{"formula": "Hf3S4Se2", "sg": "#8", "xc": "r²SCAN", "harmonic average of the effective mass of holes over crystal directions [m_0]": 0.342}
{"formula": "Mg5SeS2Te2", "sg": "#44", "xc": "revTPSS", "harmonic average of the effective mass of holes over crystal directions [m_0]": 0.545}
{"formula": "MgCd3HgSeTe4", "sg": "#8", "xc": "GGA-PBEsol", "harmonic average of the effective mass of holes over crystal directions [m_0]": 0.143, "highest Γ-point phonon frequency of the simulation cell [cm⁻¹]": 253.7, "ΔH_mix relative to Cd4HgSeTe4 (Imm2) and Mg4HgSeTe4 (Imm2) [meV per atom]": 5.907}
{"formula": "La4Sc2O9", "sg": "#156", "xc": "r²SCAN", "harmonic average of the effective mass of holes over crystal directions [m_0]": 5.513}
{"formula": "Li2AlBS4", "sg": "#82", "xc": "rMGGAC", "remark": "doubtful", "harmonic average of the effective mass of holes over crystal directions [m_0]": 0.661}
{"formula": "BaMgLa2O5", "sg": "#71", "xc": "OFR2", "harmonic average of the effective mass of holes over crystal directions [m_0]": 2.018}
{"formula": "Rb2SiF2Cl4", "sg": "#12", "xc": "r2SCAN+SOC", "remark": "doubtful", "harmonic average of the effective mass of holes over crystal directions [m_0]": 1.661}
{"formula": "Ag2AlBS4", "sg": "#82", "xc": "mTASK", "harmonic average of the effective mass of holes over crystal directions [m_0]": 0.970}
{"formula": "Rb3Cr3SeS5", "sg": "#8", "xc": "r²SCAN", "harmonic average of the effective mass of holes over crystal directions [m_0]": 2.544, "highest Γ-point phonon frequency of the simulation cell [cm⁻¹]": 326.0, "maximum spin magnetic moment on a single atom [μ_B]": 2.995, "ΔH_mix relative to RbCrSe2 (R3m) and RbCrS2 (R3m) [meV per atom]": 3.218}
{"formula": "Rb2K2BeAsP", "sg": "#160", "xc": "r²SCAN", "harmonic average of the effective mass of holes over crystal directions [m_0]": 1.886, "highest Γ-point phonon frequency of the simulation cell [cm⁻¹]": 836.8, "ΔH_mix relative to Rb2K2BeAs2 (R-3m) and Rb2K2BeP2 (R-3m) [meV per atom]": 0.396}
{"formula": "Cs2MgPbTe4", "sg": "#121", "xc": "GGA-PBEsol", "remark": "doubtful: the gap is so narrow that the bands may be inverted", "harmonic average of the effective mass of holes over crystal directions [m_0]": 0.473}
{"formula": "CdAgPO4", "sg": "#82", "xc": "HLE17", "remark": "doubtful", "harmonic average of the effective mass of holes over crystal directions [m_0]": 3.601}
{"formula": "Li2NbBiO6", "sg": "#148", "xc": "optPBE-vdW", "harmonic average of the effective mass of holes over crystal directions [m_0]": 2.237}
{"formula": "SrPbF6 (strontium hexafluoroplumbate)", "sg": "#148", "xc": "MGGAC", "remark": "doubtful", "harmonic average of the effective mass of holes over crystal directions [m_0]": 4.154}
{"formula": "CaTaVO6", "sg": "#8", "xc": "PBEsol+U", "remark": "doubtful", "harmonic average of the effective mass of holes over crystal directions [m_0]": 2.132}
{"formula": "CsRbK2Zn2O4", "sg": "Amm2", "xc": "GGA-PBEsol", "remark": "doubtful", "harmonic average of the effective mass of holes over crystal directions [m_0]": 1.522}
{"formula": "CdZn3Te2S2", "sg": "#38", "xc": "rev-vdW-DF2", "harmonic average of the effective mass of holes over crystal directions [m_0]": 0.202}
{"formula": "Li2ZnSnSe2Te2", "sg": "C2", "xc": "r2SCAN+rVV10", "harmonic average of the effective mass of holes over crystal directions [m_0]": 0.482}
{"formula": "Ag2MgGeS2Se2", "sg": "#42", "xc": "mBJ", "remark": "doubtful", "harmonic average of the effective mass of holes over crystal directions [m_0]": 0.982}
{"formula": "AsGaO2S", "sg": "#99", "xc": "GGA-PBEsol", "harmonic average of the effective mass of holes over crystal directions [m_0]": 0.541}
{"formula": "BeCd3SeTe3", "sg": "#156", "xc": "r²SCAN", "harmonic average of the effective mass of holes over crystal directions [m_0]": 0.312}
{"formula": "GaAlTe2", "sg": "Pnma", "xc": "DFT-LDA", "harmonic average of the effective mass of holes over crystal directions [m_0]": 1.005}
{"formula": "RbAgGaF5", "sg": "Pmmm", "xc": "PBEsol+D3", "remark": "doubtful", "harmonic average of the effective mass of holes over crystal directions [m_0]": 6.619}
{"formula": "InGaAlN3", "sg": "#156", "xc": "LMBJ", "remark": "doubtful", "harmonic average of the effective mass of holes over crystal directions [m_0]": 0.637}